DFT results

- InP, N atom occupying a P lattice site paired with a P antisite on the In site, charge +1, spin 1/2, about C3v symmetry: r2SCAN on HSE06 geometries (remark: this charge is never the stable one) net spin on all the In atoms -0.02 electrons, net spin on all the N atoms 0.83 electrons, net spin on all the P atoms 0.19 electrons
- Rh (No. 225), foreign Mn atom on the (111) crystal face, unreconstructed, with the B step (close-packed, with a triangular microfacet), on the vicinal (332) surface with terraces 12.3 Å wide, one Mn per 8.0 Å of step, with Mn in place of a step-edge Rh atom: PBEsol height above the unrelaxed step edge -0.09 Å, offset from the unrelaxed step edge towards the lower terrace -0.08 Å, shortest Mn-Rh distance 2.57 Å
- β-Si3N4(0001) with 6.0 NH2 and 6.0 NH per nm², band of the rock of NH2 bonded to Si (the lower in wavenumber of 2 such; 2 modes per cell) at the reacting site after the step Ru(dmbd)(CO)3 → Ru(dmbd)(CO)2* + CO (dmbd = 2,3-dimethylbutadiene), 1.5 nm² cell: r2SCAN+rVV10 (remark: not checked against measurements; the product may have lower forms) infrared intensity (per cell, field normal to the surface) 5.3 km/mol
- short-circuited RuAl(001)/wz-Ga0.67Sc0.33N(0001)/RuAl(001) heterostructure with each electrode terminated by its Al plane, 8 cation planes thick, ordered alloy with zigzag chains of the rarer cation, CsCl-type RuAl strained to fit the film, abrupt single-domain model, at the interface that the polarization points away from: r2SCAN+rVV10 (remark: not checked against measurements) areal density of contacts from the film's Sc to the electrode's Al 9.4 per nm², shortest length of contacts from the film's Sc to the electrode's Al 2.97 Å, mean length of contacts from the film's Sc to the electrode's Al 3.12 Å
- Ge(111), with one F on each top Ge atom, etch step Br2(g) → Br (on a further Ge) + Br (on the site's own Ge), with the surface's Ge-Ge and Ge-Ge (the named bond) parted (the first reaction of Br2 near the Ge-Ge back bond of (*Ge)2GeF2; once the site has reacted with 1 F2), 1.25 nm² cell: transition-state theory on HSE06-D3(BJ)//r2SCAN+rVV10 (remark: r2SCAN+rVV10 missed its lab check on barriers; an adsorbed atom starts beneath the surface; another bond may react more easily) log10 of the rate of crossing the barrier in s⁻¹ (from the gas at 1 Torr, per free site, 25 °C) -14.0, log10 of the rate of crossing the barrier in s⁻¹ (from the gas at 1 Torr, per free site, 250 °C) -7.1, log10 of the rate of crossing the barrier in s⁻¹ (from the gas at 1 Torr, per free site, 600 °C) -3.2, log10 of the rate constant of crossing the barrier in s⁻¹ (from the adsorbed state, 25 °C) -7.7, log10 of the rate constant of crossing the barrier in s⁻¹ (from the adsorbed state, 250 °C) 0.9, log10 of the rate constant of crossing the barrier in s⁻¹ (from the adsorbed state, 600 °C) 5.5
- (110) surface of NiAl with 1.1 terrace Br per nm², etch step *Ni + *Br → NiBr(g) (the Ni is an adatom, and takes Br from the terrace), 0.92 nm² cell: r2SCAN+rVV10 (remark: another form of the site takes a further ligand with no barrier; the open-shell product is less sure) zero-point correction to the reaction energy (to the separated products) -0.04 eV
- a free-standing (010) film of 6 cation layers cut from monoclinic (P21/c) Hf0.5Zr0.5O2, Hf and Zr in alternate planes, with 2 × (O replaced by 2 F) on each face per 27 Å² cell: r2SCAN+rVV10 (remark: not checked against measurements) mean bond length of F bound to 1 cation (at the face with the higher vacuum level) 1.89 Å, mean Bader charge of F bound to 1 cation (at the face with the higher vacuum level) -0.65 e, mean bond length of F bound to 2 cations (at the face with the higher vacuum level) 2.10 Å, mean Bader charge of F bound to 2 cations (at the face with the higher vacuum level) -0.73 e, mean bond length of O bound to 3 cations (at the face with the higher vacuum level) 2.09 Å, mean Bader charge of O bound to 3 cations (at the face with the higher vacuum level) -1.30 e
- initially adsorbate-free Al(111) slab with Cl added at an areal density of 10.9 nm⁻², recoil ejection of AlCl2 from the surface, kick along the outward normal to the group AlCl2 as a whole, which has 2 Al-Cl bonds to the surface and whose Al lies 1.96 Å below the highest atom, 0.83 nm² cell at 0 K, one trajectory after a recoil of 3.154 eV, the departing fragment being the kicked atoms with any ligands that hung on them, less any that have broken away: r2SCAN molecular dynamics rise of the departing fragment (at 666.4 fs) 3.50 Å